{"formula": "orthorhombic CrGe₄", "sg": "Pmma", "xc": "r2SCAN", "magnetization M [μ_B/atom]": 0.0}
{"formula": "orthorhombic RuW", "sg": "Pnma", "case": "no spin", "xc": "r2SCAN", "mass per unit volume [g/cm3]": 15.99, "atomisation energy per atom [eV atom⁻¹]": 7.03, "electronic DOS g(E_F) [per eV per atom]": 0.794}
{"formula": "monoclinic Cr₂Y₂S₅", "sg": "P2₁/c", "xc": "r2SCAN+rVV10", "maximum magnetic moment on an individual atom [Bohr magnetons]": 3.41, "volume magnetization μ_0M [T]": 0.00, "energy change from FM to the most stable non-FM ordering [meV per magnetic atom]": -21}
{"formula": "TcTe3O8", "sg": "Ia-3", "xc": "r2SCAN", "ΔH_f [eV atom⁻¹]": -1.2}
{"formula": "monoclinic WMn₂O₇", "sg": "P2₁/c", "xc": "r2SCAN+U+rVV10", "ΔH_f [eV atom⁻¹]": -1.9}
{"formula": "hexagonal Fe₃Te", "sg": "P6₃/mmc", "case": "(101̄0)-oriented surface", "xc": "r2SCAN", "work function φ [eV]": 4.3}
{"formula": "cubic barium oxide (BaO)", "sg": "P4̄3m", "xc": "DD-r2SCANH with spin-orbit coupling", "computed band-gap energy [eV]": 3.3, "experiment": "BaO (cubic, Fm-3m): band gap = 3.8 eV (300 K)"}
{"formula": "La2YS5", "sg": "P-1", "case": "no spin", "xc": "r2SCAN+rVV10", "mean atomic volume [Å³/atom]": 24}
{"formula": "trigonal AlGdO₂", "sg": "P3̄", "xc": "r2SCAN", "remark": "the magnetic order is undecided", "magnetization M [μ_B/atom]": 0.2}
{"formula": "orthorhombic iridium(III) sulfide (Ir₂S₃)", "sg": "Pbcn", "xc": "r2SCAN+rVV10", "mass per unit volume [g/cm3]": 10.19, "atomisation energy per atom [eV atom⁻¹]": 5.40, "experiment": "density = 10.2 g/cm³ (orthorhombic, 298 K), cohesive energy = 5.06 eV per atom"}
{"formula": "cubic TaLaBa₂O₆", "sg": "Fm3̄m", "xc": "r2SCAN", "magnetization M [μ_B/atom]": 0.0}
{"formula": "triclinic RuCa₃O₅", "sg": "P1̄", "xc": "r2SCAN", "magnetization M [μ_B/atom]": 0.0}
{"formula": "orthorhombic CrSI", "sg": "Pmmn", "case": "(0 0 1)-oriented surface", "xc": "r2SCAN+rVV10", "ionization potential [eV]": 5.9}
{"formula": "rhombohedral NbNaN₂", "sg": "R3̄m", "xc": "HSE06", "magnetization M [μ_B/atom]": 0.0}
{"formula": "rhombohedral Nb₃K₂SbO₁₁", "sg": "R3̄c", "xc": "r2SCAN", "magnetization M [μ_B/atom]": 0.0}
{"formula": "Ba2MoN2", "sg": "I4/mmm", "xc": "r2SCAN", "mass per unit volume [g/cm3]": 5.72, "energy relative to the most stable decomposition products [meV per atom]": 410, "atomisation energy per atom [eV atom⁻¹]": 4.31, "electronic DOS g(E_F) [per eV per atom]": 0.23}
{"formula": "monoclinic Al₃LaTe₆", "sg": "C2/c", "xc": "PET-MAD, harmonic, on a structure that the potential relaxed and DFT didn't", "minimum optical mode frequency at Γ from a machine-learning force field (MLFF, imaginary modes negative) [1/cm]": 33, "maximum phonon frequency at Γ from a machine-learned interatomic potential (no NAC) [1/cm]": 366, "lowest phonon frequency at cell-doubling wavevectors from a machine-learning potential (negative if imaginary) [1/cm]": 20, "most negative phonon frequency (MLIP, 0 if no imaginary modes) [1/cm]": 0, "phonon ω_max (MLIP) [1/cm]": 370, "average vibrational frequency calculated with a machine-learned force field [1/cm]": 149}
{"formula": "hexagonal Al₂Co₃Y", "sg": "P6/mmm", "xc": "PBEsol", "modulus of rigidity [GPa]": 79, "tensile modulus [GPa]": 199}
{"formula": "monoclinic SnSc₂O₅", "sg": "P2₁/c", "xc": "r2SCAN", "mean atomic volume [Å³/atom]": 11}
{"formula": "monoclinic W₂SiO₆", "sg": "C2/m", "xc": "r2SCAN+rVV10", "magnetization M [μ_B/atom]": 0.0}
{"formula": "ZnBe2Se3", "sg": "P61", "xc": "r2SCAN+rVV10", "mean atomic volume [Å³/atom]": 19}
{"formula": "CaHfO", "sg": "F-43m", "xc": "r2SCAN", "mean atomic volume [Å³/atom]": 17}
{"formula": "monoclinic Hf₂AgBO₆", "sg": "P2₁/c", "xc": "r2SCAN", "magnetization M [μ_B/atom]": 0.0}
{"formula": "monoclinic VTi₂O₆", "sg": "Cc", "xc": "r2SCAN+U", "magnetization M [μ_B/atom]": 0.1}